compound & space group & system & functional & remark & result \\
\hline
amorphous SiO2 with 4.1 OH per nm² & - & tetrakis(dimethylamido)hafnium adsorbed on a full inhibitor layer of HCOOH (bound by HCOOH + OH* → CHO2* + H2O; 4.1 per nm²), less one molecule per cell,, 1.45 nm² cell & r²SCAN+rVV10 & one patch of a glass that a learned potential made; the slab has a lower form & shortest distance from the molecule's Hf to an inhibitor's O 2.47 Å; height of the precursor's Hf above the undisturbed layer's top heavy atom 0.2 Å; net Bader charge of the adsorbed molecule 0.06 e \\
clean GaAs(110) & - & surface As atom (bonded to 3 Ga, and to Mo of the adsorbate; 0.3 Å below the adsorbate-free surface's top heavy atom) beside the adsorbed product of the step MoO2Cl2 → MoO2Cl* + Cl*, at a coverage of 0.74/nm² & HSE06 ΔSCF on r²SCAN+rVV10 geometries & its lab check passed, but had no case like this; its calibration, in a metal, may not carry over; the product may have lower forms & core-level As 3d5/2 binding energy (from the vacuum level of the adsorbate-free surface, calibrated to one measured line) 46.36 eV \\
gaseous dimethyl sulfide (Me2S) & - & C atom (bonded to 3 H and S; one of 2 alike), molecule in vacuo & HSE06 ΔSCF on r²SCAN+rVV10 geometries & - & core-level C 1s binding energy (from the vacuum level, calibrated to one measured line) 291.23 eV; core-level C 1s binding-energy shift (relative to C bonded to 4 H in gaseous CH4) 0.39 eV \\
amorphous InGaZnO4 & - & O atom (bonded to 1 In, 1 Ga and 1 Zn; 3.53 Å from the defect) at an O vacancy holding one H (charge -1; as H on metal; the missing O was bonded to 1 In and 3 Zn; nearest metals In at 1.4 Å, Zn at 2.2 Å, Zn at 2.4 Å, Zn at 3.0 Å and In at 3.2 Å) & r2SCAN & such values missed their lab check; a learned potential made the glass; metals trap two of the electrons, and in HSE06 such forms are almost never as stable as charge +1; includes a lasting rearrangement of the glass & quadrupole coupling C_Q of ¹⁷O 4.00 MHz; field-gradient asymmetry η 0.58 \\
LuPd2Ge & Pnma & r2SCAN structure, axes c < b < a & HSE06 & - & mean Fermi velocity 5.07 ×10⁵ m/s \\
Cr + Kr system (two neutral atoms in free space) & - & lowest-energy state found, with respect to the isolated atoms & scalar-relativistic LDA & not checked against measurements & interaction energy (1.2 Å apart) 51.16 eV; interaction energy (1.3 Å apart) 33.82 eV; interaction energy (1.4 Å apart) 22.47 eV; interaction energy (1.5 Å apart) 14.93 eV; interaction energy (1.6 Å apart) 9.895 eV; interaction energy (1.8 Å apart) 4.379 eV \\
Ge-terminated Si(001)-(2×1), clean apart from the reaction site, with Ge as the top atomic layer & - & reaction Ge2H5* → GeH2* + GeH3* (decomposition of an adsorbed fragment; the group's GeH3 moves to a surface Ge atom that is three or more bonds from its site, and its Ge atom bonds to a surface Ge atom that is bonded to its site) at the two atoms of one dimer (Ge-Ge2H5 and Ge-H), 2.36 nm² simulation cell & r²SCAN+rVV10 & not checked against measurements & reaction energy (to the product, at the best site found) -0.46 eV \\
Ne + Ca system (two neutral atoms in free space) & - & Ne → Ca (at rest), vs. E_lab, classical scattering on the repulsive part of V(r), lowest state found & scalar-relativistic r²SCAN & not checked against measurements & nuclear stopping cross section (at 150 eV) 175 eV Å²; nuclear stopping cross section (at 451 eV) 278 eV Å²; nuclear stopping cross section (at 1504 eV) 436 eV Å²; nuclear stopping cross section (at 4511 eV) 532 eV Å² \\
TaN(001)/a-SiO2/TaN(001) stack with 4.0 extra O atoms per nm² & - & N atom (bonded to 6 Ta at 2.20 to 2.25 Å; 4.4 Å into the electrode from the electrode's outer plane) in a stack & LAK ΔSCF on r²SCAN geometries & atoms' shifts narrowly missed their lab check; one small model of the interface & core-level N 1s binding energy (from the Fermi level, calibrated to one measured line) 398.01 eV; core-level N 1s binding-energy shift (relative to the mean line inside the electrode) 0.02 eV \\
a regular As-As bond near the interface of Al2O3 on As-terminated GaAs(001) & - & 1.0 Å into the GaAs from interface 1, the upper As-terminated (001) face of GaAs against Al2O3, total charge 0, reaction: As-As + H2 → As-H + H-As & HSE06 + transition-state theory with a kT/h prefactor & one path at one site in one model; not checked against measurements & log10 of the zero-point-corrected forward rate per second (at 125 °C) -5.4; log10 of the zero-point-corrected forward rate per second (at 400 °C) 2.3; log10 of the zero-point-corrected reverse rate per second (at 125 °C) 0.5; log10 of the zero-point-corrected reverse rate per second (at 400 °C) 5.8 \\
Cu monomer on Ir(111) & - & - & RPBE & the same calculation in r2SCAN+rVV10 missed its lab check on metal adatoms & adsorption energy from the free atom (negative if bound) -2.747 eV \\
cyclo-C(CH2CH3)(SiI)CHCHCHCH adsorption structure on NiSi(111) with Ni/Si surface termination & - & - & rev-vdW-DF2 & - & Si-I bond length within the adsorbate 2.50 Å \\
monoclinic Ga2O3 & - & nitrogen incorporated on the oxygen sublattice, O site type: 3 × Ga at mean 1.87 Å, spin polarization 1 μB at q = +2 and 0 μB at q = +1, metastable minimum used for q = +2 & HSE06 & one charge would lose its carrier to a band; the host also self-traps holes; from an extrapolated curve; such barriers missed their lab check, and real ones can be far lower & classical capture barrier from the configuration-coordinate curves (hole capture at charge +1) 0.35 eV; Marcus capture barrier (hole capture at charge +1) 0.35 eV \\
bare (110) face of molybdenum & - & reaction GaMe3 → GaMe2* + Me* (GaMe3 = trimethylgallium) at a full inhibitor layer of butanethiol (bound by BuSH → C4H9S* + ½ H2; 5.9 per nm²), 1.54 nm² periodic slab model & r²SCAN+rVV10 & not checked against measurements; a higher saddle may lie on the way; the inhibitors move aside, over an unknown barrier; the top may be a constrained point on the way into the layer & transition-state energy (relative to the separated reactants) 1.90 eV \\
surface reaction CH3CH2OH(ad) → CH3CH2O(ad) + H(ad) on ethylbenzene-modified Ru(0001) (1.3 molecules nm⁻²) & - & 1.59 nm² cell, PhEt: ethylbenzene & harmonic transition-state theory on RPBE//rev-vdW-DF2 & the reactant is unbound in this method, so this means little & log10 of the forward rate constant in s⁻¹ (200 °C) 5.8; log10 of the forward rate constant in s⁻¹ (300 °C) 7.1; log10 of the forward rate constant in s⁻¹ (400 °C) 8.0 \\
H-covered Al(100) at a coverage of 25.1 H atoms/nm², starting from the clean surface & - & reaction H(g) → H(surface), in-plane supercell area: 1.27 nm2 & r²SCAN+rVV10 & this method missed its lab check; a rebuilt layer, which a real surface needn't reach & mean reaction energy (from zero up to this coverage) -2.35 eV \\
amorphous In-Ga-Zn oxide (In:Ga:Zn = 2:1:2) & - & O atom (bonded to 1 Ga and 3 Zn at 1.94 to 2.07 Å), defect-free, quenched sample 3 & r²SCAN with semicore states & such values missed their lab check; a learned potential made the glass & quadrupole coupling C_Q of ¹⁷O -1.67 MHz \\
dissociative (e,2e) ionization of gas-phase InH(NH3) to NH3⁺ and neutral InH & - & - & B2GP-PLYP-D3(BJ)//ωB97X-D3(BJ) & not checked against measurements & thermochemical threshold energy at 0 K 10.42 eV \\
clean NiAl(110) & - & surface Al atom (bonded to 6 Ni and 4 Al, and to C of the adsorbate; level with the adsorbate-free surface's top heavy atom; one of 2 alike) beside reacted CF2 (split into CF (on Al and Ni) and F (on Al)), at a coverage of 1.08/nm² & r²SCAN ΔSCF on r²SCAN+rVV10 geometries & its lab check passed, but had no case like this; its calibration, in a metal, may not carry over; other products may be lower & core-level Al 2p3/2 binding energy (from the Fermi level, calibrated to one measured line) 72.47 eV \\
clean GaN(10-10) & - & C atom (in C5H7O2; bonded to O and 2 C; one of 2 alike) of reacted acetylacetone (enol) (split into C5H7O2 (on Ga) and H (on N)), at a coverage of 1.01/nm² & r²SCAN ΔSCF on r²SCAN+rVV10 geometries & its lab check passed, but had no case like this; other products may be lower; less sure, as electrons probably drifted into a level that the hole pulls down & core-level C 1s binding energy (from the vacuum level of the adsorbate-free surface, calibrated to one measured line) 291.91 eV \\
amorphous Al2O3 with 7.2 OH/nm² & - & reaction Ru(tmm)(CO)3 → Ru(tmm)(CO)2* + CO (Ru(tmm)(CO)3 = tricarbonyl(trimethylenemethane)ruthenium) at a full inhibitor layer of butylphosphonic acid (bound by BuPO3H2 + OH* → PC4H10O3* + H2O; 5.4 per nm²), less one molecule per cell,, 1.11 nm² slab cell, gas phase at 10 Pa & transition-state theory on rev-vdW-DF2//r²SCAN+rVV10 & not checked against measurements; a structure isn't fully relaxed; from a constrained structure, not a true saddle; one patch of a glass that a learned potential made; other bonds change too; the final products' energy is unknown; the reference layer relaxed to a lower form; the slab has a lower form; with estimated vibrations & log10 of the net rate per site in s⁻¹, ignoring competing reactions (150 °C) -72.4; log10 of the net rate per site in s⁻¹, ignoring competing reactions (250 °C) -58.6; log10 of the net rate per site in s⁻¹, ignoring competing reactions (350 °C) -49.2 \\
acetylacetone (enol) adsorbed on Co(0001), with a full layer of H in fcc hollows & - & coverage 1.19 per nm², intact & r²SCAN+rVV10 & - & net Bader charge on the adsorbate -0.01 e; work function change on adsorption -0.38 eV; magnitude of the adsorbate's Hirshfeld spin moment 0.00 μB \\
I atom transfer from adsorbed SiClI3 to the Si-terminated Mo3Si(110) surface, leaving SiClI2* & - & - & r²SCAN+rVV10//rev-vdW-DF2 & not checked against measurements & reaction energy (each species adsorbed separately) -0.56 eV \\
amorphous HfO2 with 6.7 OH/nm² & - & reaction O-H* + MoCl5 → O-MoCl4* + HCl at a full inhibitor layer of acetic acid (bound by AcOH + OH* → C2H3O2* + H2O; 6.7 per nm²), less one molecule per cell,, 1.19 nm² slab cell, gas phase at 10 Pa & transition-state theory on HSE06-D3(BJ)//r²SCAN+rVV10 & not checked against measurements; a surface atom is drawn up, over an unknown barrier; from a constrained structure, not a true saddle; one patch of a glass that a learned potential made; other bonds change too; with estimated vibrations & log10 of the net rate per site in s⁻¹, ignoring competing reactions (250 °C) -17.4; log10 of the net rate per site in s⁻¹, ignoring competing reactions (400 °C) -13.9; log10 of the net rate per site in s⁻¹, ignoring competing reactions (550 °C) -11.8 \\